Simulation summary

Task: estimate the DFT (r2SCAN) result for full-Heusler Co$_{2}$FeAl (+1.5% uniaxial deformation along [111], cell otherwise fixed).
Answer: total magnetic moment per atom 1.26 μ_B/atom
Experimentally, unstrained Co2FeAl (Fm-3m) has a saturation moment per atom of 1.38 μB.

Task: estimate the DFT (PBEsol) result for MnFe2Pt3 in P2/m (on the lattice of MnFe2Ni3) (remark: doubtful).
Answer: total magnetic moment per atom 0.37 μ_B/atom

Task: estimate the BLYP result for Zr$_{2}$Hf$_{2}$CoIrSi$_{4}$ in C222.
Answer: total magnetic moment per atom 0.11 μ_B/atom

Q: What does MS-PBEl give for RbCrS$_{2}$ in R3m (-1% isotropic strain within the (10-10) plane)?
A: The total magnetic moment per atom is 0.75 μ_B/atom.

Q: What does PBEsol+SOC give for WVS3Se in P3m1 (+0.5% biaxial strain in the (0001) plane)?
A: The total magnetic moment per atom is 0.12 μ_B/atom.

Q: What does DFT (PBEsol) give for TiCo$_{4}$Au in F-43m (remark: doubtful)?
A: The total magnetic moment per atom is 0.76 μ_B/atom.

Q: What does DFT (PBEsol) give for AgNi$_{2}$VS$_{4}$ in P-42m (uniaxial strain ∥ [110]: +1.2%)?
A: The total magnetic moment per atom is 0.20 μ_B/atom.

Task: estimate the vdW-DF-C09 result for NiAgCu3 in R3m.
Answer: total magnetic moment per atom 0.01 μ_B/atom

Task: estimate the PBEsol+SOC result for GdAgGa2Al in I-4m2.
Answer: total magnetic moment per atom 1.40 μ_B/atom

Q: What does r2SCAN+rVV10 give for CrTiSi$_{3}$C$_{5}$ in P3m1 (+1% isotropic strain within the (0001) plane)?
A: The total magnetic moment per atom is 0.20 μ_B/atom.

Task: estimate the hybrid DFT (HSE06) result for La2FeZnO6 in R-3 (at 10 GPa).
Answer: total magnetic moment per atom 0.20 μ_B/atom

Q: What does PBEsol+SOC give for Ba2IrZnO6 in Fm-3m (remark: not the ground state)?
A: The total magnetic moment per atom is 0.17 μ_B/atom.

Task: estimate the revPBE0 result for NaScMnCl$_{6}$ in P312.
Answer: total magnetic moment per atom 0.56 μ_B/atom

Q: What does hybrid DFT (HSE06) give for LaFeF$_{6}$ in Fm-3m (-1.6% isotropic strain within the (110) plane)?
A: The total magnetic moment per atom is 0.62 μ_B/atom.

Q: What does AM05 give for TaWCo4 in Cmmm?
A: The total magnetic moment per atom is 0.32 μ_B/atom.

Task: estimate the r2SCAN+rVV10 result for MnCuF$_{6}$ in R-3 (remark: not the ground state).
Answer: total magnetic moment per atom 0.50 μ_B/atom